DFT-PBEsol run on PtAg (space group Pmmn), 2:2 superlattice finished: average nearest-neighbor distance around Ag (CN = 12) = 2.821 Å